intermetallic Ru<sub>2</sub>Al<sub>3</sub> (space group I4/mmm) by vdW-DF3-opt1 -> average DOS within approximately ±0.4 eV of the Fermi level 0.330 states/eV per atom
(110) intermetallic CrNi<sub>5</sub>Zn<sub>4</sub> surface (space group P4/mmm), film thickness 5.5 Å by HSE06 (remark: doubtful: it includes the strain energy of another functional's geometry) -> surface energy per unit area 1.09 J m-2
(111) body-centered cubic V surface, film thickness 12.0 Å by HSE06 (remark: doubtful: it includes the strain energy of another functional's geometry) -> surface energy per unit area 2.85 J m-2; vs experiment: V (bcc, Im-3m): mean surface energy = 2.5 J/m²
SnGe6Si (space group Cm), neutral Ge vacancy (site 4 of 12), 32-atom cell by HSE06 -> average DOS within approximately ±0.4 eV of the Fermi level 0.102 states/eV per atom
ordered Cd<sub>0.6</sub>Hg<sub>0.4</sub>Se (space group Cm), neutral Se<sub>i</sub>, 30-atom simulation cell by HSE06 -> calculated maximum bandgap in the neighbourhood of the Fermi energy 0.550 eV, calculated E<sub>LUMO</sub> − E<sub>HOMO</sub> 0.550 eV
intermetallic YScPt<sub>2</sub> (space group Fm-3m) by WC -> average DOS within approximately ±0.4 eV of the Fermi level 0.616 states/eV per atom
NaCaCoH6 (space group F-43m) by PBEsol (remark: without LO-TO splitting) -> highest phonon wavenumber at q = 0 (without LO–TO splitting) 1864 cm-1
(110) intermetallic WIr<sub>5</sub>Al<sub>4</sub> surface (space group P4/mmm), film thickness 8.2 Å by HSE06 -> work function Φ 5.05 eV
intermetallic Ti<sub>3</sub>Ni<sub>2</sub>AgAl<sub>15</sub> (space group Cm) by r2SCAN -> E<sub>f</sub> -0.15 eV per atom
Sn<sub>3</sub>Ge<sub>4</sub>Se<sub>2</sub>Te<sub>5</sub> (space group Cm) by HSE06 -> E<sub>f</sub> -0.17 eV per atom
HfTi<sub>3</sub>CN<sub>3</sub> (space group Amm2), Zr<sub>Ti</sub> (next to 1 C and 5 N), 16.7% Zr doping by WC -> average DOS within approximately ±0.4 eV of the Fermi level 0.350 states/eV per atom
scandium iridium antimonide Sc<sub>6</sub>IrSb<sub>2</sub> (space group P-62m), (10-10) surface plane, film thickness 13.2 Å by HSE06 -> average DOS within approximately ±0.2 eV of the Fermi level 0.746 states/eV per atom
Ga3BN2As2 (space group Cm), neutral As vacancy (next to 2 B and 2 Ga), 32-atom cell by OFR2 -> average DOS within approximately ±0.4 eV of the Fermi level 0.134 states/eV per atom
vanadium gallium oxide VGaO<sub>3</sub> (space group Cmcm), (010) surface plane, film thickness 12.1 Å by MACE-MPA-0 (machine-learned potential) (remark: not the ground state) -> surface energy per unit area 0.54 J m-2
rubidium potassium selenide RbKSe<sub>5</sub> (space group Cm) by PBEsol -> E<sub>f</sub> -0.59 eV per atom
CaLa2Ni2 (space group Cmmm) by r2SCAN -> average DOS within approximately ±0.2 eV of the Fermi level 0.859 states/eV per atom
ordered In<sub>0.5</sub>Ga<sub>0.5</sub>S<sub>0.5</sub>Se<sub>0.5</sub> (space group C2/m), neutral V<sub>Ga</sub>, 24-atom simulation cell by r2SCAN+D3(BJ) -> total spin moment m<sub>s</sub> of the cell 1 Bohr magnetons, largest single-site spin moment (m<sub>max</sub>) 0.399 Bohr magnetons
intermetallic Ca<sub>3</sub>Mg<sub>2</sub>Ga (space group C2/m), Cd<sub>Ga</sub>, 1 out of 6 by r2SCAN -> average DOS within approximately ±0.4 eV of the Fermi level 0.660 states/eV per atom
CsC<sub>2</sub>N<sub>5</sub> (space group C2/c) by SevenNet-0+D3(BJ) (machine-learned potential) (remark: without LO-TO splitting) -> highest phonon wavenumber at q = 0 (without LO–TO splitting) 2317 cm-1
KHO (space group P2<sub>1</sub>/c) by HSEsol -> calculated smallest direct gap 5.504 eV
(001) ordered Ba<sub>0.5</sub>Sr<sub>0.5</sub> surface (space group I4<sub>1</sub>/amd), film thickness 9.6 Å by PBEsol -> calculated energy band gap 0.00 eV
ZnTi<sub>2</sub>N MAX phase, Bi<sub>Zn</sub>, 1 out of 8 by LDA -> average DOS within approximately ±0.4 eV of the Fermi level 0.497 states/eV per atom
(001) intermetallic Au<sub>3</sub>In<sub>2</sub>Bi<sub>2</sub> surface (space group C2/m), film thickness 5.7 Å by HSE06 -> work function Φ 3.99 eV
rhodium cobalt phosphide RhCoP (space group P4/nmm), (100) surface plane, film thickness 8.7 Å by PBEsol -> work function Φ 5.03 eV